Calculated properties

We ran r²SCAN+D3(BJ)-ATM on BaY2O4 (Fd-3m) and found that its hole mass (harmonic mean over directions) is 1.424 m_e. We ran HSE on KTlSn2Br6 (R3) and found that its hole mass (harmonic mean over directions) is 0.485 m_e, its shear modulus (Hill average) is 2.37 GPa, its Young's modulus (Hill average) is 6.06 GPa, its highest zone-centre vibration of the computed cell is 178.2 cm⁻¹, its energy of mixing from TlSnBr3 and KSnBr3 in the R3c structure is 0.228 meV/atom and its Poisson's ratio (Hill average) is 0.279. When Cs4TlI4Cl (I4) is calculated with r²SCAN (remark: doubtful), the hole mass (harmonic mean over directions) is 5.015 m_e. We ran r²SCAN on MgHg2S3 (Imm2) and found that its hole mass (harmonic mean over directions) is 0.304 m_e. When YAgOTe (R-3m) is calculated with TASK, the hole mass (harmonic mean over directions) is 0.497 m_e. We ran TASK on LaBiIn2O6 (Imm2) (remark: doubtful) and found that its hole mass (harmonic mean over directions) is 4.215 m_e. We ran GGA-PBEsol on MgTl2Cl4 (C2/m) and found that its hole mass (harmonic mean over directions) is 0.948 m_e, its shear modulus (Hill average) is 10.59 GPa, its Young's modulus (Hill average) is 26.53 GPa, its Poisson's ratio (Hill average) is 0.252, its longitudinal speed of sound in a polycrystal is 2.462 km/s and its transverse speed of sound in a polycrystal is 1.417 km/s. When Bi2GaO4F (C2/m) is calculated with TASK, the hole mass (harmonic mean over directions) is 1.098 m_e. We ran MN15-L on CdScSbTe (R3m) (remark: doubtful) and found that its hole mass (harmonic mean over directions) is 1.336 m_e. We ran r²SCAN+rVV10 on Cd2Mn3SSe4 (R3m) (remark: not the ground state) and found that its hole mass (harmonic mean over directions) is 0.285 m_e and its largest spin moment on one atom is 4.533 μB. When Cs3TaO2S2 (Imm2) is calculated with GGA-PBEsol (remark: doubtful), the hole mass (harmonic mean over directions) is 2.807 m_e. We ran r²SCAN on Rb2YScSe4 (P2/m) and found that its hole mass (harmonic mean over directions) is 0.451 m_e. When HfZrRh2P2 (R3m) is calculated with LAK, the hole mass (harmonic mean over directions) is 0.315 m_e. When Zn2SiO4 (I-42m) is calculated with LAK, the hole mass (harmonic mean over directions) is 1.790 m_e. When Sn2GeSiO8 (Cmm2) is calculated with GGA-PBEsol, the hole mass (harmonic mean over directions) is 1.480 m_e, the shear modulus (Hill average) is 116.7 GPa, the Young's modulus (Hill average) is 296.9 GPa, the Poisson's ratio (Hill average) is 0.272 and the longitudinal speed of sound in a polycrystal is 7.724 km/s. We ran TM on SrTiIrGa (F-43m) and found that its hole mass (harmonic mean over directions) is 0.456 m_e. We ran SCAN on Ga2B3P5 (Imm2) and found that its hole mass (harmonic mean over directions) is 0.351 m_e. We ran LDA on YCuOS (R-3m) and found that its hole mass (harmonic mean over directions) is 0.768 m_e. When B5N4P (I-4) is calculated with LDA, the hole mass (harmonic mean over directions) is 0.587 m_e. We ran vdW-DF-cx+U+SOC on CaLa2ZrO6 (R-3) and found that its hole mass (harmonic mean over directions) is 2.010 m_e. We ran N12 on BiRhF6 (R-3) and found that its hole mass (harmonic mean over directions) is 3.124 m_e. When Na2SrI4 (C2/m) is calculated with SCAN, the hole mass (harmonic mean over directions) is 1.945 m_e. When AlGa3O4F4 (P-6m2) is calculated with LDA, the hole mass (harmonic mean over directions) is 2.235 m_e. When NaLa2CsTe4 (P2/m) is calculated with vdW-DF3-opt2, the hole mass (harmonic mean over directions) is 0.482 m_e, the shear modulus (Hill average) is 14.01 GPa, the Young's modulus (Hill average) is 35.93 GPa, the Poisson's ratio (Hill average) is 0.282 and the longitudinal speed of sound in a polycrystal is 3.038 km/s.